Calculated properties

Calculations on palladium-site platinum (site 1 of 3) in Pd₃Ni (C2/m, monoclinic) (on 1 of 24 sublattice sites) with N12 yield a D(E) averaged from about 0.4 eV below to about 0.4 eV above E_F of 1.591 states/eV per atom, a spin polarization near the Fermi level of -36.60 %, a total spin magnetic moment of the cell of 12.09 Bohr magnetons and a maximum local spin moment of 0.752 Bohr magnetons.
Calculations on a (010)-oriented Pt₆Cu₅Al surface (Cmmm, orthorhombic) (5.9 Å thick) with DFT (r2SCAN) yield an average distance from each atom to its closest neighbor of 2.564 Å, a film thickness (nucleus to nucleus) of 4.197 Å and a closest atom–atom distance of 2.514 Å.
Calculations on a (101)-oriented PtCu₂ surface (I4₁/amd, tetragonal) (10.9 Å thick) with DFT-PBEsol yield a D(E) averaged from about 0.2 eV below to about 0.2 eV above E_F of 0.562 states/eV per atom.
Calculations on nitrogen-site sulfur in Zr₅Al₃N (P6₃/mcm, hexagonal) (on 1 of 4 sublattice sites) with GAM (remark: doubtful: it includes the strain energy of another functional's geometry) yield a substitutional energy of 0.06 eV.